First-principles data

Formula	Space group	System	Functional	Remark	Substitution energy [eV]
Zr2TiIn	P4/mmm	Nb substituting for Zr, 1 in 16	GAM	-	0.43
In$_{2}$S$_{3}$	No. 167	substitutional Co on the In site, 1 in 12	DFT-HSE06	doubtful: it includes the strain energy of another functional's geometry	1.29
L12 FePd$_{3}$	No. 221	substitutional Si on the Pd site, 1 in 24	DFT-PBEsol	-	-1.11
Al$_{5}$Mo	No. 182	substitutional Na on the Al site (site 1 of 3), 1 in 40	r2SCAN+SOC	doubtful: it includes the strain energy of another functional's geometry	2.20